Simulation summary

Q: What does harmonic transition-state theory on r²SCAN+rVV10//rev-vdW-DF2 give for the reaction Al(CH3CH(CH2)CH3)3Cl* + Ti(N(CH3)2)2Cl* → Ti(CH3CH(CH2)CH3)(N(CH3)2)2Cl* + Al(CH3CH(CH2)CH3)2Cl* on Al-terminated γ-TiAl(110) (remark: the same calculation in rev-vdW-DF2 missed its lab check on barriers; the energy of spin polarization is rev-vdW-DF2's; a lower minimum lies just before the saddle; the slab's lower magnetic state isn't used)?
A: The log10 of the forward rate constant in site⁻¹ s⁻¹ at 200 °C and unit coverages is -6.3, the log10 of the forward rate constant in site⁻¹ s⁻¹ at 300 °C and unit coverages is -3.2 and the log10 of the forward rate constant in site⁻¹ s⁻¹ at 400 °C and unit coverages is -0.9.

Q: What does LAK on r²SCAN geometries give for an O vacancy (charge +1; the missing O was bonded to 3 Ga; nearest metals Ga at 1.2 Å, Ga at 1.8 Å, Ga at 3.3 Å, Ga at 3.6 Å and Ga at 3.6 Å) in indium gallium oxide (amorphous, 1 In per 5 Ga) (remark: not checked against measurements; a learned potential made the glass; this form is never the stable one in HSE06)?
A: The overall ESR hyperfine broadening from In, Ga and H nuclei (standard deviation σ) is 82.5 mT, the root-mean-square width of the entire electron spin resonance spectrum arising from indium, gallium and hydrogen hyperfine interactions (neglecting the nucleus that broadens it most) is 49.3 mT and the spin PR (fraction of the ~180-atom supercell) is 0.043.

Task: estimate the ωB97M-V/SMD//B3LYP-D4 result for the aqueous cleavage of the Si-O bond of SiF3-OSO2OH (a cluster model of SiO2 in sulfuric acid) by water (helped by H3PO4) (3 extra explicit H2O, [etchant] = 1 M, associative pathway) (remark: this method missed its lab check).
Answer: free energy of the Si–O bond-breaking transition state TS4 relative to the isolated reactants at 25 °C -35.3 kJ mol⁻¹ and relative free energy of the product complex (PC) at 25 °C, with the sum of the isolated reactants set to zero -50.3 kJ mol⁻¹

Q: What does PBE0-D4//rev-vdW-DF2 give for gaseous In2I6 in the saturated vapor over solid In2I6 (P21/c molecular solid, 2 f.u. in each primitive cell, hypothetical packing borrowed from the analogous gallium compound) (remark: the same calculation in rev-vdW-DF2 missed its lab check on differences between like compounds; melting and decomposition are ignored; the real compound may be bridged, and far less volatile)?
A: The vapour-phase mole fraction at the temperature where the vapour pressure reaches 1 Torr is 0.36.

Task: estimate the r²SCAN+rVV10 result for an La_Zr–V_O pair at the 180° domain wall lying in the (010) plane of the polar o-phase (Pca2₁) of ZrO2 (no sign change of the tetragonal X2⁻ mode, polar layers in register, net charge +1, defect at fractional positions (0, 0, 0) and (0.25, -0.25, 0.25) of the nonpolar parent, O site with CN = 3, wall area 54 Å² per defect, wall migration by the shift-inside path (O stays in its cation tetrahedron)) (remark: not checked against measurements).
Answer: clean-wall barrier for an equal wall area 0.096 eV

Task: estimate the scalar-relativistic r²SCAN result for the Ne + As system (two neutral atoms in free space) (lowest-energy state found, classical scattering from the repulsive branch, As incident on Ne at rest, as a function of laboratory energy) (remark: not checked against measurements).
Answer: nuclear stopping cross section at 471 eV 431 eV Å², nuclear stopping cross section at 1414 eV 781 eV Å², nuclear stopping cross section at 4713 eV 1240 eV Å² and nuclear stopping cross section at 14138 eV 1690 eV Å²

Task: estimate the ωB97M(2)//PBE0-D3(BJ) result for the gas-phase reaction SiMe3(OEt) + NH3 → SiMe3(NH2) + EtOH (remark: not checked against measurements).
Answer: molar enthalpy of reaction, Δ_rH_m, at 298 K 51.7 kJ mol⁻¹

Task: estimate the r²SCAN+rVV10 result for one Xe atom in fluorinated silicate glass (SiOF) containing 7 at.% F (Si36F8O68 cell) (bottleneck of one cell, ring = 11 Si + 11 O, d(bottleneck center–nearest atom) = 2.09 Å in the unperturbed host, guest–host d_min = 2.99 Å for Xe···O) (remark: the glass is a bond-switching model).
Answer: length of the jump through the saddle point 8.8 Å, largest net atomic displacement in the glass network on barrier crossing 0.9 Å, diffusion barrier of that individual hop from its less stable site, with coarser settings 1.36 eV and single-hop migration barrier from the deeper site (coarser settings) 1.69 eV

Q: What does transition-state theory on r²SCAN+rVV10 give for the reaction CoCp2 → C10H9Co* + H* (by C-H scission; CoCp2 = bis(cyclopentadienyl)cobalt) on clean W(110) surface (10 Pa gas pressure, 1.13 nm² cell) (remark: this method missed its lab check on sticking probabilities; assumes that the H is carried off; the adsorbed molecule has a nearly broken bond)?
A: The log10 of net reaction events per site per second at 150 °C, disregarding competing reactions is -2.0, the log10 of net reaction events per site per second at 250 °C, disregarding competing reactions is 1.0, the log10 of net reaction events per site per second at 350 °C, disregarding competing reactions is 3.1 and the log10 of net reaction events per site per second at 450 °C, disregarding competing reactions is 4.0.

Q: What does r²SCAN+rVV10 on rescaled rev-vdW-DF2 geometries give for C_Ni in NiSi(111) (Ni/Si-terminated, site depth 1.7 Å) (indexed with b < a < c, C off-site after relaxation) (remark: the same calculation in rev-vdW-DF2 missed its lab check on pure metals)?
A: The reaction energy for replacing one Ni with C, consuming CH4(g) and forming 2 H2(g) and ferromagnetic Ni(s) is 3.77 eV and the segregation energy relative to the equivalent site 4.0 Å below the surface (negative if this site is favored) is -0.43 eV.

Q: What does PBEsol on HSE06 geometries give for interstitial silicon (Si_{i}) in 3C-SiC (3C polytype, charge +1, spin 1/2, about Cs symmetry, nucleus: Si with 4 C at 1.80 to 1.93 Å and 1 Si at 2.32 Å, 2.32 Å from the atom with the most spin) (remark: this charge is never the stable one; the state is in doubt; the isotropic part lacks core polarization)?
A: The ²⁹Si a_iso is -36.6 MHz and the anisotropic part b of the silicon-29 hyperfine interaction (where A∥ = a + 2b) is 0.01 MHz.

Q: What does PBE0-D3(BJ)//ωB97X-D3(BJ) give for gaseous Co(NH2NH)(tmeda)Cl (tmeda: tetramethylethylenediamine)?
A: The energy of the doublet relative to the quartet is 43.0 kJ/mol.

Q: What does LAK ΔSCF on r²SCAN geometries give for an In atom (with a share of the trapped electrons; neighbours O at 2.13, 2.13, 2.22 and 2.31 Å; nearest metal Ga at 2.57 Å; 3.84 Å from the defect) at interstitial H (charge -1; as a hydroxyl; nearest metals Zn at 2.4 Å, Zn at 2.6 Å, Ga at 2.7 Å, In at 2.8 Å and In at 2.8 Å) in amorphous In-Ga-Zn oxide (In:Ga:Zn = 4:2:3) (remark: not checked against measurements; a learned potential made the glass; metals trap two of the electrons, and in HSE06 such forms are almost never as stable as charge +1; without the cell's charged background, about 0.2 eV higher per unit of positive charge)?
A: The In 3d BE shift vs. mean In BE of the defect-free film is -0.38 eV.

Task: estimate the r²SCAN + Landauer transport result for the bcc Mo Σ7(321)[-111] symmetric tilt GB with F solute (interstitial, 5.38 solute atoms/nm²) (remark: this method missed its lab check on pure metals' clean boundaries; may not be converged).
Answer: change in specific resistance relative to the clean grain boundary 0.335 fΩ m², resistance-area product 1.10 fΩ m², 1 − T̄ (T̄ = mean electron transmission probability) 56.7 % and area-normalized Landauer conductance 0.5148 ×10¹⁵ S/m²

Q: What does r²SCAN+rVV10 give for polar orthorhombic (Pca21) Hf0.5Zr0.5O2 with Ce on 12.5% of the cation sites ((001) film at +2% biaxial strain, one quasi-random Hf14Zr14Ce4O64 cell)?
A: The effective CN of O is 3.3 and the average first-shell bond length of O is 2.164 Å.

Task: estimate the RPBE//rev-vdW-DF2 result for SiH2OCH(CH2N(CH3)2)(CH3) on Cu(111) (remark: the same calculation in rev-vdW-DF2 missed its lab check).
Answer: formation energy referenced to gas-phase CH4, NH3, H2O, SiH4 and H2 5.73 eV

Task: estimate the DFT (PBEsol) result for polar orthorhombic (Pca21) ZrO2 (single-domain (101) epitaxial film at +1% in-plane biaxial strain, 1 ∥ long axis, 3 ∥ polarization defined relative to the fluorite phase) (remark: not checked against measurements).
Answer: piezoelectric constant e33 -1.50 C m⁻², piezoelectric constant e31 -1.81 C m⁻², piezoelectric constant e32 -1.73 C m⁻², piezoelectric constant e15 -0.29 C m⁻² and piezoelectric constant e24 0.81 C m⁻²

Q: What does harmonic transition-state theory on RPBE//rev-vdW-DF2 give for the surface reaction Mo(NH)F4(ads) → MoNF4(ads) + H(ads) on the Mo/N-terminated (001) plane of β-Mo2N?
A: The base-10 logarithm of the forward reaction rate constant in s⁻¹ at 200 °C is 0.9, the base-10 logarithm of the forward reaction rate constant in s⁻¹ at 300 °C is 3.1, the base-10 logarithm of the forward reaction rate constant in s⁻¹ at 400 °C is 4.7 and the log10 of the site-normalized backward rate constant in s⁻¹ at unit coverages, 300 °C is 2.8.

Q: What does HSE06 hybrid DFT give for interstitial aluminum (Al_{i}) in alpha-Al2O3 (charge -2, spin 1/2, about C3 symmetry, nucleus: O with 4 Al at 1.82 to 2.00 Å, 3.67 Å from the atom with the most spin, mean of 3 alike) (remark: the state is in doubt)?
A: The principal component of A(¹⁷O) with the smallest absolute value is -1.34 MHz, the ¹⁷O A-tensor eigenvalue of intermediate magnitude is -1.45 MHz, the principal component of A(¹⁷O) with the largest absolute value is -2.25 MHz and the core correction A1c to the ¹⁷O Fermi-contact hyperfine coupling is 0.14 MHz.

Task: estimate the r2SCAN meta-GGA result for (Mg, Si)-codoped w-AlN with Mg on 8.33% and Si on 8.33% of cation sites ((0001) film, -2% epitaxial strain, one Al40Mg4Si4N48 SQS supercell) (remark: not checked against measurements).
Answer: lattice constant a 3.050 Å and c-axis length 5.045 Å

Q: What does rev-vdW-DF2 with spin-orbit coupling give for a 3-layer stack of WSi2N4 in AbBcBbA BaAcAaB AbBcBbA stacking (atomic planes listed from the bottom, A/B/C for anions and a/b/c for cations) (remark: not checked against measurements)?
A: The zone-center VBM energy with the top-side vacuum level set to zero is -5.295 eV, the share of the VBM partial charge density in layer 1 from the bottom is 22 %, the share of the VBM partial charge density in layer 2 from the bottom is 57 %, the share of the VBM partial charge density in layer 3 from the bottom is 22 %, the K-valley conduction band edge Ec relative to the vacuum level on the upper side is -3.319 eV and the layer-projected weight of the conduction band minimum (CBM) on layer 1 from the bottom is 33 %.

Q: What does rev-vdW-DF2//r²SCAN+rVV10 give for the removal of one surface atom as Pd(g) on initially clean Pd(111) after adsorption of 7.6 H atoms per nm² (surface unit cell of 0.79 nm²) (remark: not checked against measurements; an upper bound; its electronic state is in doubt; r2SCAN+rVV10's magnetism here may be an artefact)?
A: The energy required for removal at the least strongly held site found, any ligands being taken from the surface is 4.99 eV.

Q: What does r²SCAN-D4//ωB97X-D3(BJ) give for F⁻ formation from gaseous CFCl by electron-induced ion-pair dissociation, leaving CCl⁺ (remark: not checked against measurements)?
A: The thermochemical onset at 0 K is 10.75 eV.

Q: What does ωB97M-V//ωB97X-D3(BJ) give for the reactant complex (RC) for the ligand-exchange reaction SiCl4 + Al(C2H5)3 → SiCl3CH2CH3 + Al(C2H5)2Cl in the gas phase (singlet state) (remark: not checked against measurements)?
A: The H_rel (298 K, separated reactants as zero) is -23.0 kJ mol⁻¹.

Q: What does ωB97M-V//ωB97X-D3(BJ) give for the gas-phase dissociation RuF2(CO)⁻ → RuF2⁻ + CO (remark: not checked against measurements)?
A: The dissociation energy at 0 K is 1.59 eV.

Task: estimate the r²SCAN-D4//ωB97X-D3(BJ) result for the gas-phase dissociative ionization e⁻ + InMe2(NHMe) → InMe(NHMe)⁺ + CH3 + 2 e⁻ (remark: not checked against measurements).
Answer: thermochemical onset at 0 K 8.66 eV

Task: estimate the ωB97M-V without VV10//ωB97X-D3(BJ) result for gaseous MoCpH(CO)3 (name: tricarbonyl(cyclopentadienyl)hydridomolybdenum) (remark: not checked against measurements).
Answer: mean electronic polarisability at zero frequency 20.2 Å3

Q: What does PBE0-D3(BJ)/SMD//B3LYP-D4 with no outer waters and a literature proton hydration energy give for the aqueous half-reaction [Cu(SO4)(H2O)5] + e⁻ ⇌ [Cu(SO4)(H2O)3]⁻ + 2 H2O (ligand, in any protonation state: sulfate) (remark: the same calculation in ωB97M-V/SMD missed its lab check; the method's mean absolute error on like measurements is 0.38 V)?
A: The standard potential E° vs. SHE is 0.23 V.

Q: What does optB88-vdW//rev-vdW-DF2 give for the reaction IrF6(g) + 3 chd(g) → Ir(s) + 3 C6H6(g) + 6 HF(g) (chd: 1,3-cyclohexadiene) (remark: this method missed its lab check, putting depositions too far uphill)?
A: The E_elec(products) − E_elec(reactants) is -6.27 eV, the reaction free energy ΔG(T = 200 °C, pi = 1 bar for each gas) is -9.68 eV, the reaction free energy ΔG(T = 300 °C, pi = 1 bar for each gas) is -10.34 eV and the reaction free energy ΔG(T = 400 °C, pi = 1 bar for each gas) is -11.01 eV.

Task: estimate the r2SCAN meta-GGA result for (Zn, Si)-codoped w-AlN with Zn on 8.33% and Si on 8.33% of cation sites (cell and ions relaxed to zero stress, single Al40Zn4Si4N48 SQS cell) (remark: the same calculation in r2SCAN+rVV10 missed its lab check).
Answer: ordinary component of the high-frequency dielectric tensor, E ⊥ c 4.31 and high-frequency dielectric constant parallel to the c axis 4.52

Task: estimate the rev-vdW-DF2 result for CF3COOH adsorbed on bare Ru(0001) (coverage 0.99 per nm², intact).
Answer: shortest bond length between an C atom of the adsorbate and an Ru atom of the surface 2.13 Å

Task: estimate the r2SCAN meta-GGA result for an H atom (neighbours In at 2.18 Å (which has 5 O); nearest O at 2.67 and 2.68 Å; H at 0.884 Å) at an O vacancy holding two H (charge +1; as H2; the missing O was bonded to 2 In, 1 Ga and 1 Zn; nearest metals Zn at 2.2 Å, Ga at 2.3 Å, In at 2.6 Å, In at 2.6 Å and Ga at 3.2 Å) in low-density a-InGaZnO4 model with ρ = 4.75 g·cm⁻³ (remark: not checked against measurements; a learned potential made the glass; this form is never the stable one in HSE06).
Answer: ¹H isotropic hyperfine coupling constant 261 MHz, ¹H HFCC (smallest-magnitude principal component) 255 MHz, intermediate-magnitude principal value of the ¹H hyperfine tensor 258 MHz and principal ¹H hyperfine coupling constant of greatest magnitude 271 MHz